Calculated properties

clean (0001) surface of ruthenium, Si atom (in C6H14NSi; bonded to N, and to 3 Ru of the surface) of reacted SiH3(NiPr2) (split into C6H14NSi (on Ru) and 3 × H (on Ru)), coverage 0.99 per nm² by PBEsol ΔSCF on r²SCAN+rVV10 geometries (remark: its lab check passed, but had no case like this; other products may be lower) -> Si 2p3/2 binding energy (referenced to the Fermi level, calibrated to one measured line) 99.28 eV
gas-phase dissociative ionization e⁻ + Pt(MeCp) → Pt + MeCp⁺ + 2 e⁻ by ωB97M-V//ωB97X-D3(BJ) (remark: not checked against measurements; a ground state's spin is unsure) -> thermochemical threshold at 0 K 10.34 eV
amorphous InGaZnO_x (In/Ga/Zn molar ratio 1/1/2), O atom (bonded to 2 In and 2 Zn; 3.16 Å from the defect) at interstitial H (charge -1; as H on metal; nearest metals Zn at 1.7 Å, Zn at 1.9 Å, In at 2.2 Å, Zn at 2.7 Å and Ga at 3.5 Å) by DFT-r2SCAN (remark: such values missed their lab check; a learned potential made the glass; usually not the lowest form at this charge) -> ¹⁷O quadrupolar coupling constant C_Q 1.94 MHz, EFG tensor asymmetry 0.34
S substituting for Ni at the metastable form of the coincidence interface of Si-terminated NiSi2(111) with O-terminated α-quartz SiO2(0001), substituting for Ni 0.6 Å from the interface plane, one solute atom per 0.88 nm², matched at 7:4 surface cells, rotated by 19.1°, SiO2 strained by 2.4% and 2.4% by DFT-r2SCAN (remark: not checked against measurements; an idealized interface, with no sites tried inside the SiO2; the partner has distorted; the clean interface may be only metastable; the solute relaxes over 1 Å off that site) -> impurity segregation energy with respect to a substitutional lattice site in bulk NiSi2 (negative if bound) -3.48 eV
diamond cubic silicon (space group Fd-3m), N–Ge complex (N_Si–Ge_Si), charge 0, spin 1/2, about C3v symmetry, nucleus: Si with 4 Si at 2.35 to 2.36 Å, 5.86 Å from the atom with the most spin, mean of 3 alike by DFT-HSE06 (remark: sensitive to the k-mesh; the isotropic part lacks core polarization) -> Fermi-contact hyperfine coupling a for silicon-29 -19.3 MHz, anisotropic part b of the silicon-29 hyperfine interaction (where A∥ = a + 2b) -2.09 MHz
amorphous Si3N4 with 4.3 NH2 and 4.3 NH per nm², reaction Mo(PhEt)2 → Mo(PhEt)* + PhEt (Mo(PhEt)2 = bis(ethylbenzene)molybdenum) at a full inhibitor layer of butanal (bound by butanal → C4H8O*; 0.9 per nm²), 1.16 nm² cell by rev-vdW-DF2//r²SCAN+rVV10 (remark: not checked against measurements; crowded by its periodic images; from a constrained structure, not a true saddle; its edge-sharing tetrahedra may be unusually reactive; one patch of a glass that a learned potential made; the slab has a lower form) -> ΔE‡ (from the adsorbed state) 1.46 eV
bare W(100) slab, one impact of a neutral 15 eV He atom, incident along the normal, on a line that passes 1.45 Å from W at the top and 1.35 Å from W 1.5 Å below the top, slab at 0 K by r²SCAN molecular dynamics (remark: one trajectory, not a mean) -> depth of the lowest point of the He trajectory below the topmost target atom (negative above it) 6.83 Å, smallest projectile–W internuclear distance during the collision 1.22 Å, energy of the most energetic W recoil in the target 1.07 eV
amorphous Al2O3 surface bearing 7.2 OH groups per nm², reaction O-H* + Mo(NMe2)4 → O-Mo(NMe2)3* + HNMe2 (Mo(NMe2)4 = tetrakis(dimethylamido)molybdenum), 1.11 nm² cell by rev-vdW-DF2//r²SCAN+rVV10 (remark: r2SCAN+rVV10 missed its lab check on barriers; a lower path may exist; a lower, reacted state exists; a structure isn't fully relaxed; one patch of a glass that a learned potential made; the slab has a lower form) -> ΔE‡ (from the adsorbed state) 0.27 eV
Si–Si bond scission by OH⁻ in water for the silicon model cluster SiH(SiH3)F–SiH3, 3 further explicit waters, etchant at 1 mol/L, associative path by ωB97M-V/C-PCM//B3LYP-D4 (remark: this method missed its lab check; rough, as its top isn't a saddle) -> Gibbs free energy barrier at 25 °C (largest rise from the reactants or any preceding minimum) 36.3 kJ mol⁻¹, log10 of the pseudo-first-order Eyring rate constant per bond in s⁻¹ at 25 °C and 1 mol/L etchant 6.4
polar orthorhombic (Pca21) ZrO2 with Y on 6.25% of the cation sites and Nb on 6.25% of the cation sites, (001) film at -2% biaxial strain, one quasi-random Zr28Y2Nb2O64 cell, single domain, axis 1 the long one and 3 along the polarization as counted from fluorite by DFT-r2SCAN (remark: not checked against measurements) -> second-order elastic constant C11 421 GPa, second-order elastic constant C22 388 GPa, second-order elastic constant C33 398 GPa, second-order elastic constant C23 145 GPa, second-order elastic constant C13 130 GPa, second-order elastic constant C12 184 GPa
prereaction adduct in the vapor-phase silylation CuI + SiH4 → Cu(SiH3) + HI, singlet by r²SCAN-D4//ωB97X-D3(BJ) (remark: not checked against measurements) -> enthalpy relative to the separated reactants at 298 K -103.7 kJ mol⁻¹
the gas-phase dissociative electron attachment e⁻ + MoCpH2 → MoCpH + H⁻ by PBE0-D3(BJ)//ωB97X-D3(BJ) (remark: not checked against measurements; a ground state's spin is unsure) -> thermochemical threshold at 0 K 2.13 eV
PtSi growth on Si-terminated PtSi(011) (unit cell with b < a < c) by thermal ALD with Pt(PF3)4, Si2Cl6 and H2 dosed in that order, doses: 10 Pa for 2 s then 100 Pa for 10 s then 100 Pa for 10 s, with 5 s purges by a mean-field microkinetic model on RPBE//rev-vdW-DF2 (worse than guessing on published processes) (remark: this model missed its lab check; growth from the precursor alone may be false; saturation is unsure, as dense layers rebuild the surface; no growth of PtSi; that may be false, as this functional puts deposition too far uphill) -> net Pt loading per cycle at T = 400 °C 0.00 atoms/nm², net Si loading per cycle at T = 400 °C 0.00 atoms/nm²
near-interface oxygen vacancy in a-Al2O3/a-InGaZn4O7, 2.2 Å into the amorphous InGaZn4O7 from interface 1, total charge +1, reaction: H in the O vacancy → the vacancy + H on a nearby anion by HISS (remark: one path at one site in one model; not checked against measurements) -> forward reaction barrier 1.88 eV, reverse barrier 1.64 eV, reaction energy, ΔE 0.23 eV
K3Hg11 (space group Immm), r2SCAN structure, axes a < b < c by DFT-PBEsol -> specific Sharvin conductance, (001) plane 0.249 ×10¹⁵ S/m², specific Sharvin conductance, (100) plane 0.278 ×10¹⁵ S/m², specific Sharvin conductance, (010) plane 0.238 ×10¹⁵ S/m², specific Sharvin conductance, (110) plane 0.273 ×10¹⁵ S/m², specific Sharvin conductance, (101) plane 0.282 ×10¹⁵ S/m², specific Sharvin conductance, (011) plane 0.252 ×10¹⁵ S/m²
β-gallium oxide (space group C2/m), vacancy–vacancy complex (V_O–V_O), on the O site with 3 Ga neighbours at a mean 1.91 Å and the O site with 3 Ga neighbours at a mean 1.87 Å, net spin 1 μB at charge +1 and 0 μB at charge 0, in a metastable form at charge 0 by DFT-r2SCAN (remark: one charge is never the lowest (negative U); the host also self-traps holes; such values missed their lab check) -> spectral width of the emission at T = 0 K (h⁺ capture, initial q = 0) 0.46 eV